TiSi2 (Fddd), Mn on Si's site by PBEsol on r2SCAN geometries (remark: not checked against measurements) -> solution energy (against bulk Mn and bulk Si) 1.84 eV